Simulation summary

- intermetallic AuAl2 in Fm-3m, #225, vacancy-mediated copper diffusion, on Al's site, paired with a vacancy of Al: optB86b-vdW on r2SCAN geometries (remark: not checked against measurements) E_b(solute–vacancy), with E_b > 0 for attraction 0.06 eV
- Ru2Al3 in I4/mmm, Os migration by the vacancy mechanism, on Al's site, paired with a vacancy of Al: r2SCAN (remark: not checked against measurements; the host rearranges differently round the pair and the lone vacancy; in the lowest pair an atom of Ru has filled the Al vacancy and left its own site empty) E_b(solute–vacancy), with E_b > 0 for attraction 0.40 eV
- WC in P-6m2, Zr migration by the vacancy mechanism, on W's site, paired with a vacancy of W: PBEsol on r2SCAN geometries (remark: not checked against measurements; may not be converged with the cell's size) E_b(solute–vacancy), with E_b > 0 for attraction 0.64 eV
- Ti2AlC (titanium aluminum carbide) in P63/mmc, #194, vacancy-mediated niobium diffusion, on Al's site, paired with a vacancy of Al: optB86b-vdW on r2SCAN geometries (remark: not checked against measurements) E_b(solute–vacancy), with E_b > 0 for attraction 0.07 eV
- Ti2N (titanium nitride) in P42/mnm, #136, vacancy-mediated antimony diffusion, on Ti's site, paired with a vacancy of Ti: RPBE on r2SCAN geometries (remark: not checked against measurements; may not be converged with the cell's size; the host rearranges differently round the pair and the lone vacancy) E_b(solute–vacancy), with E_b > 0 for attraction 2.19 eV
- TaSi2 (tantalum silicide) in P6222, #180, vacancy-mediated iron diffusion, on Ta's site, paired with a vacancy of Ta: r2SCAN (remark: not checked against measurements) E_b(solute–vacancy), with E_b > 0 for attraction 0.14 eV
- NiSi2 (nickel silicide) in Fm-3m, #225, vacancy-mediated calcium diffusion, on Si's site, paired with a vacancy of Si: PBEsol on r2SCAN geometries (remark: not checked against measurements) E_b(solute–vacancy), with E_b > 0 for attraction 1.19 eV
- intermetallic ScAl in Pm-3m, #221, vacancy-mediated rhenium diffusion, starting from Re on Sc's site and a vacancy of Sc, whose lowest pair has Re moved to Al's site: optB86b-vdW on r2SCAN geometries (remark: not checked against measurements; the host rearranges differently round the pair and the lone vacancy) E_b(solute–vacancy), with E_b > 0 for attraction 0.89 eV
- MoP (molybdenum phosphide) in P-6m2, #187, vacancy-mediated platinum diffusion, on P's site, paired with a vacancy of P: r2SCAN (remark: not checked against measurements) E_b(solute–vacancy), with E_b > 0 for attraction 0.19 eV
- NbAl3 in I4/mmm, La migration by the vacancy mechanism, on Al's site, paired with a vacancy of Al: RPBE on r2SCAN geometries (remark: not checked against measurements) E_b(solute–vacancy), with E_b > 0 for attraction 1.13 eV
- intermetallic NiAl in Pm-3m, #221, vacancy-mediated rhenium diffusion, on Ni's site, paired with a vacancy of Ni: optB86b-vdW on r2SCAN geometries (remark: not checked against measurements) E_b(solute–vacancy), with E_b > 0 for attraction 0.07 eV
- TiAlN2 (titanium aluminum nitride) in I41/amd, #141, beryllium–vacancy pair moving on the nitrogen sublattice, an ordered alloy: optB86b-vdW on r2SCAN geometries (remark: not checked against measurements) E_b(solute–vacancy), with E_b > 0 for attraction 0.52 eV